## triclinic C12H10ClIN2 in P-1
r2SCAN+rVV10 results
average Bader volume per C atom: 10.5 Å^3
average Bader volume per H atom: 6.1 Å^3
average Bader volume per N atom: 12.4 Å^3
average Bader volume per I atom: 56.8 Å^3
average Bader volume per Cl atom: 28.3 Å^3

## K2Ag2BaCl6 in C2/m
r2SCAN + SOC results
valence-band spin splitting Δ_v: 0.00 meV
spin-splitting coefficient α_VB: 0.00 eV Å
conduction band spin-splitting energy: 0.00 meV
conduction-band spin-splitting coefficient α: 0.00 eV Å

## monoclinic Ba2ReF8 in C2/m
r²SCAN results
antiferromagnetic ordering temperature: 1.5 K
mean-field transition temperature T_MF: 2.6 K
asymptotic Curie temperature: -2.3 K
bandwidth of the spin-wave dispersion: 0.46 meV
maximum magnon velocity: 0.28 km s⁻¹
slowest magnon speed: 0.14 km s⁻¹

## monoclinic BaTa2N4 in Cc
r²SCAN results
electron effective mass: 1.90 m_e

## orthorhombic Bi3InSe6 in Cmc21
r2SCAN+rVV10 shifted to the HSE06 gap results
calculated excess of the optical onset over the energy gap: 0.11 eV
absorption threshold for vertical transitions at α = 10 μm⁻¹: 1.78 eV
direct absorption coefficient at 589 nm: 29 per μm
photovoltaic efficiency limit of a 0.5 μm film from direct optical transitions: 27.8 %

## tetragonal Y3ZrZn2 in P4/mmm
r²SCAN results
Zn quadrupolar coupling constant C_Q (absolute value): 2.78 MHz
highest zero-field quadrupole resonance frequency of the Zn nuclei: 0.835 MHz

## hexagonal CaCuSi in P63/mmc
r²SCAN results
Cu quadrupolar coupling constant C_Q (absolute value): 16.7 MHz
highest zero-field quadrupole resonance frequency of the Cu nuclei: 8.36 MHz

## Li4SmY3Te8 in R-3m
r2SCAN+rVV10 results
volume per atom: 28.7 A^3/atom